Relaxed structures from a DFT study of the ligand transfer F* + AlCl(CH3)2 → Cl* + AlF(CH3)2, which hands Cl to a top Zr atom (originally bonded to 6 F) on β-ZrF4(100)

They can include metastable forms and reference structures, such as a clean host or a free molecule. Learned potentials proposed many of the starting structures, and made any amorphous part.

A slab (AlC2ClF128H6Zr32), relaxed in r2SCAN+rVV10 with the first 54 atoms held:
170
Lattice="12.5928 0 0 3.1541 12.1914 0 0 0 30" pbc="T T F"
F 8.293 0.229 6.013
F 3.203 1.425 6
F 3.574 6.325 6.014
F 11.076 7.521 6
F 10.513 4.226 6.604
F 6.764 6.041 6.618
F 5.794 10.322 6.604
F 14.638 12.137 6.618
F 1.495 4.386 6.896
F 9.369 10.482 6.896
F 5.878 0.895 7.079
F 13.751 6.991 7.079
F 4.005 3.724 7.285
F 11.879 9.819 7.285
Zr 4.113 1.719 7.613
Zr 2.83 5.574 7.57
Zr 11.987 7.815 7.613
Zr 10.704 11.67 7.57
F 10.845 2.102 8.087
F 6.126 8.197 8.088
F 8.74 5.354 8.188
F 4.021 11.45 8.188
F 11.486 5.972 8.32
F 6.767 12.068 8.32
F 4.787 5.819 8.4
F 12.66 11.915 8.4
Zr 11.532 0.152 8.48
Zr 10.416 4.125 8.471
Zr 6.812 6.248 8.48
Zr 5.697 10.221 8.471
F 7.436 0.999 9.049
F 2.662 2.151 9
F 2.717 7.094 9.049
F 10.536 8.247 9.001
F 0.376 1.393 9.327
F 5.309 2.244 9.284
F 8.855 3.015 9.265
F 12.305 3.808 9.312
F 6.688 4.335 9.289
F 8.249 7.488 9.327
F 13.182 8.34 9.285
F 4.135 9.111 9.265
F 7.586 9.904 9.312
F 14.561 10.431 9.289
F 2.225 4.56 9.396
F 10.1 10.656 9.396
F 10.72 0.757 10.428
Zr 7.088 2.545 10.386
Zr 1.327 2.974 10.4
F 10.132 5.055 10.414
F 6.001 6.853 10.428
Zr 2.369 8.641 10.386
Zr 9.201 9.069 10.4
F 5.413 11.15 10.414
F 1.838 1.197 11.443
F 14.081 7.042 11.432
F 9.699 7.282 11.446
F 6.206 0.956 11.454
F 8.635 1.643 11.487
F 3.097 3.356 11.496
F 8.024 4.058 11.46
F 3.921 7.737 11.485
F 10.958 9.421 11.498
F 3.309 10.153 11.46
F 8.652 10.745 11.533
F 12.279 2.463 11.561
F 5.617 3.47 11.552
F 13.412 4.636 11.559
F 7.562 8.556 11.56
F 13.502 9.568 11.564
Zr 9.383 5.389 12.346
Zr 4.658 11.489 12.345
F 12.209 0.101 12.362
Zr 10.605 1.464 12.362
F 10.282 3.482 12.387
F 7.494 6.195 12.379
Zr 5.887 7.562 12.371
F 5.572 9.587 12.382
F 12.965 11.781 12.735
F 5.096 5.677 12.764
F 11.394 5.677 12.769
F 6.664 11.778 12.79
F 12.463 7.886 13.137
F 10.561 11.265 13.075
F 4.611 1.78 13.176
Zr 4.299 3.809 13.173
F 2.699 5.193 13.182
Zr 13.406 6.004 13.159
Zr 12.176 9.92 13.18
Zr 8.679 12.071 13.15
F 2.176 7.408 13.938
F 1.488 0.667 13.95
F 6.897 1.189 14.024
F 9.274 1.763 13.971
F 2.637 2.847 14.017
F 6.254 3.617 14.037
F 8.622 4.332 14.025
F 9.403 6.759 13.961
F 4.581 7.889 13.968
F 3.896 10.429 14.02
F 11.788 1.885 14.074
F 13.068 4.074 14.06
F 7.108 7.987 14.067
F 10.556 8.947 14.089
F 14.066 9.768 14.107
F 8.39 10.162 14.057
F 4.806 0.194 15.124
Zr 0.954 2.33 15.136
Zr 7.817 2.704 15.116
F 4.209 4.529 15.131
F 12.756 6.319 15.101
Zr 8.865 8.394 15.148
Zr 3.101 8.835 15.14
F 11.997 10.764 15.092
F 9.616 3.168 16.063
F 3.495 6.988 16.136
F 4.886 9.205 16.115
F 0.225 0.663 16.191
F 2.626 1.462 16.172
F 5.987 2.193 16.167
F 8.075 6.733 16.173
F 8.2 0.967 16.286
F 1.923 3.883 16.262
F 10.474 7.561 16.267
F 13.963 8.301 16.254
F 9.741 10.044 16.287
F 12.196 3.047 16.503
F 7.401 4.168 16.53
F 7.458 9.113 16.467
F 2.687 10.36 16.501
Zr 4.457 1.077 17.001
Zr 3.384 5.13 17.046
F 11.496 5.346 17.133
F 5.452 5.716 17.101
Zr 12.39 7.205 17.064
Zr 11.243 11.228 17.081
F 6.733 11.426 17.132
F 13.279 11.657 17.202
F 11.965 9.282 17.337
F 4.118 3.151 17.435
F 14.118 6.037 17.448
F 6.135 0.039 17.551
Zr 10.631 3.554 17.924
Zr 7.332 5.709 17.899
Zr 6.011 9.504 17.95
Zr 15.251 11.901 17.936
F 11.132 1.518 18.193
F 9.285 5.314 18.198
F 4.481 10.898 18.172
F 7.119 7.616 18.469
F 8.968 2.862 18.597
F 4.66 8.32 18.599
F 0.916 1.033 18.811
F 3.648 1.096 18.894
F 3.634 5.347 18.886
F 12.2 7.204 18.928
F 11.266 11.286 18.952
F 11.597 3.913 19.504
F 6.762 4.866 19.475
F 6.954 10.112 19.47
H 1.712 3.822 19.626
Cl 14.544 10.888 19.917
Al 2.207 1.329 20.05
C 2.086 3.214 20.454
H 3.028 3.659 20.779
H 4.966 11.133 20.953
H 1.366 3.356 21.266
C 5.377 12.071 21.33
H 6.388 11.852 21.683
H 1.63 0.156 22.208

A slab (AlC2ClF128H6Zr32), relaxed in r2SCAN+rVV10 with the first 54 atoms held:
170
Lattice="12.5928 0 0 3.1541 12.1914 0 0 0 30" pbc="T T F"
F 8.293 0.229 6.013
F 3.203 1.425 6
F 3.574 6.325 6.014
F 11.076 7.521 6
F 10.513 4.226 6.604
F 6.764 6.041 6.618
F 5.794 10.322 6.604
F 14.638 12.137 6.618
F 1.495 4.386 6.896
F 9.369 10.482 6.896
F 5.878 0.895 7.079
F 13.751 6.991 7.079
F 4.005 3.724 7.285
F 11.879 9.819 7.285
Zr 4.113 1.719 7.613
Zr 2.83 5.574 7.57
Zr 11.987 7.815 7.613
Zr 10.704 11.67 7.57
F 10.845 2.102 8.087
F 6.126 8.197 8.088
F 8.74 5.354 8.188
F 4.021 11.45 8.188
F 11.486 5.972 8.32
F 6.767 12.068 8.32
F 4.787 5.819 8.4
F 12.66 11.915 8.4
Zr 11.532 0.152 8.48
Zr 10.416 4.125 8.471
Zr 6.812 6.248 8.48
Zr 5.697 10.221 8.471
F 7.436 0.999 9.049
F 2.662 2.151 9
F 2.717 7.094 9.049
F 10.536 8.247 9.001
F 0.376 1.393 9.327
F 5.309 2.244 9.284
F 8.855 3.015 9.265
F 12.305 3.808 9.312
F 6.688 4.335 9.289
F 8.249 7.488 9.327
F 13.182 8.34 9.285
F 4.135 9.111 9.265
F 7.586 9.904 9.312
F 14.561 10.431 9.289
F 2.225 4.56 9.396
F 10.1 10.656 9.396
F 10.72 0.757 10.428
Zr 7.088 2.545 10.386
Zr 1.327 2.974 10.4
F 10.132 5.055 10.414
F 6.001 6.853 10.428
Zr 2.369 8.641 10.386
Zr 9.201 9.069 10.4
F 5.413 11.15 10.414
F 6.225 0.953 11.449
F 8.031 4.059 11.447
F 14.074 7.05 11.437
F 9.708 7.288 11.449
F 1.828 1.19 11.454
F 8.646 1.65 11.487
F 3.087 3.342 11.501
F 13.39 4.643 11.536
F 3.915 7.731 11.489
F 10.968 9.442 11.487
F 13.493 9.568 11.549
F 3.307 10.147 11.473
F 8.669 10.741 11.542
F 12.282 2.458 11.568
F 5.627 3.48 11.558
F 7.565 8.554 11.564
Zr 9.378 5.387 12.339
F 12.21 0.092 12.38
Zr 10.611 1.463 12.367
F 10.292 3.486 12.397
F 7.489 6.194 12.36
Zr 5.88 7.56 12.367
F 5.571 9.58 12.366
Zr 4.662 11.484 12.352
F 12.96 11.779 12.737
F 5.093 5.683 12.761
F 11.387 5.684 12.778
F 6.661 11.776 12.782
F 4.606 1.784 13.125
F 2.689 5.178 13.136
F 10.563 11.272 13.134
Zr 4.301 3.815 13.179
Zr 13.403 5.99 13.151
F 12.475 7.887 13.166
Zr 12.176 9.915 13.171
Zr 8.677 12.084 13.156
F 1.494 0.661 13.979
F 6.903 1.23 14.008
F 9.287 1.762 13.965
F 13.088 4.035 14.025
F 8.582 4.317 13.992
F 9.365 6.736 13.96
F 2.18 7.371 13.958
F 4.577 7.894 13.984
F 10.512 8.936 14.004
F 14.11 9.765 14.044
F 8.352 10.164 14.045
F 11.797 1.858 14.099
F 2.679 2.834 14.068
F 6.21 3.615 14.087
F 7.085 7.975 14.067
F 3.96 10.418 14.053
F 4.833 0.229 15.088
Zr 7.832 2.7 15.123
F 4.169 4.618 15.107
F 12.768 6.275 15.093
Zr 8.852 8.409 15.108
Zr 3.078 8.831 15.136
F 12.042 10.669 15.12
Zr 0.969 2.324 15.15
F 9.625 3.214 16.012
F 8.313 0.922 16.249
F 6.105 2.216 16.249
F 1.892 3.92 16.235
F 8.066 6.809 16.215
F 3.449 7.015 16.201
F 10.478 7.538 16.164
F 13.904 8.323 16.223
F 4.849 9.083 16.245
F 9.753 9.978 16.24
F 0.235 0.656 16.273
F 2.606 1.473 16.258
F 7.443 9.175 16.445
F 2.702 10.372 16.433
F 12.219 3.048 16.505
F 7.418 4.251 16.493
Zr 4.511 1.149 17.043
Zr 3.331 5.134 17.047
F 11.435 5.321 17.035
Zr 12.341 7.189 17.032
Zr 11.214 11.191 17.081
F 6.805 11.444 17.137
F 5.39 5.671 17.165
F 4.116 3.211 17.348
F 11.898 9.221 17.384
F 13.254 11.473 17.405
F 9.37 12.16 17.378
F 14.06 6.055 17.46
F 10.907 1.505 17.921
Zr 10.587 3.586 17.886
Zr 7.305 5.747 17.883
Zr 6.041 9.674 17.903
Zr 15.204 11.947 17.935
F 4.551 11.099 17.999
F 9.267 5.404 18.19
F 6.78 7.661 18.351
F 8.883 2.972 18.552
F 4.327 1.108 18.907
F 3.492 5.248 18.915
F 12.011 7.099 18.879
F 4.471 8.737 18.936
F 11.182 11.224 18.959
F 14.915 10.308 19.179
F 11.6 3.868 19.445
F 6.981 10.083 19.477
F 6.822 5.057 19.557
H 14.406 7.086 19.716
Cl 0.401 0.935 19.753
Al 3.269 9.161 20.258
C 2.139 7.637 20.598
H 13.824 7.94 21.13
H 2.659 6.916 21.235
H 4.984 10.879 21.161
C 4.258 10.175 21.573
H 4.808 9.493 22.228
H 3.589 10.753 22.217
